Formula	Space group	Method	Calculated excess of the least direct gap over the band gap, by the optimally tuned hybrid [eV]
wurtzite ZnSe	P63mc	an optimally tuned hybrid (PBE-based, with a spin-orbit correction)	0.00